With r2SCAN+rVV10, we obtain for a C atom (in C2HF3O2; bonded to 2 O and C, and to C of the surface) of reacted CF3COOH (turned into C3H4F3O2 (with CH3 from the slab, on Si)) on amorphous SiO2 terminated with 2.1 OSiMe3 and 2.1 OH per nm² (coverage 0.69 per nm²) (remark: one small patch, and a learned potential made the glass; the surface is metastable, as it has a lower form; other products may be lower) a bonded C–O distance of 1.40 Å, a r(C-C) of 1.54 Å, a length of the C–C bond to the surface of 1.52 Å and a height above the topmost non-hydrogen atom of the adsorbate-free surface of -0.2 Å.
With RPBE at r2SCAN's lattice, we obtain for C on O's site next to Sr on Zr's site in monoclinic ZrO2 (space group P21/c) (charge -2, at a 4-fold site of O, C1 symmetry) (remark: the structure may be metastable in r2SCAN) a d(C–O) at the defect of 1.544 Å.
Calculations on a C atom (bonded to O and W; one of 3 alike) of intact adsorbed W(CO)6 on pristine W(110) (coverage 0.88 per nm²) with r2SCAN+rVV10 (remark: partly dissociated, with a bond stretched by over 18%; at best metastable, as a reacted form is lower) yield a bonded C–O distance of 1.14 Å, a bonded C–W distance of 2.00 Å and a height above the topmost non-hydrogen atom of the adsorbate-free surface of 3.6 Å.
Calculations on a C atom (bonded to O, and to Si of the surface) of intact adsorbed CO on bare Si0.5Ge0.5(100), with buckled dimers (p(2×2)) (coverage 0.82 per nm²) with r2SCAN+rVV10 (remark: one random arrangement of the alloy) yield a bonded C–O distance of 1.14 Å, a C–Si bond length to the surface of 1.84 Å and a height above the topmost non-hydrogen atom of the adsorbate-free surface of 0.9 Å.
With HSE06 at r2SCAN's lattice, we obtain for C_O in polar orthorhombic hafnium oxide (space group No. 29) (charge +1, at a 4-fold site of O, C1 symmetry) a d(C–O) at the defect of 1.433 Å.
With r²SCAN, we obtain for the C_Al–Cl_O center in α-alumina (charge +1, C1 symmetry) a length of the shortest C–O bond at the defect center of 1.357 Å and a net μ_spin of 1 μB.
With r2SCAN+rVV10, we obtain for a C atom (bonded to O and Co, and to 3 Ru of the surface; one of 3 alike) of intact adsorbed Co(CO)3(NO) on Ru(0001) with one hcp-bound O atom per four top-layer Ru atoms (2×2 periodicity) (coverage 0.99 per nm²) a bonded C–O distance of 1.23 Å, a bonded C–Co distance of 1.87 Å, a distance from C to the nearest surface Ru atom of 2.16 Å, a maximum bond length r_max(C–Ru_surf) of 2.17 Å and a height above the topmost non-hydrogen atom of the adsorbate-free surface of 0.4 Å.
Calculations on a C atom (in C5H7CuO2; bonded to O and 2 C; one of 2 alike) of the adsorbed product of the step Cu(acac)2 → Cu(acac)* + acac* on pristine Rh(111) (coverage 1.01 per nm²) with r2SCAN+rVV10 (remark: the product may have lower forms) yield a bonded C–O distance of 1.25 Å, a d_min(C–C) of 1.46 Å, an upper end of the C–C bond-length range of 1.50 Å and a height above the topmost non-hydrogen atom of the adsorbate-free surface of 2.8 Å.
Calculations on a C atom (bonded to O and Ni) of intact adsorbed Ni(CO)4 on pristine Cu(111) (coverage 1.14 per nm²) with r2SCAN+rVV10 yield a bonded C–O distance of 1.14 Å, a bonded C–Ni distance of 1.77 Å and a height above the topmost non-hydrogen atom of the adsorbate-free surface of 3.9 Å.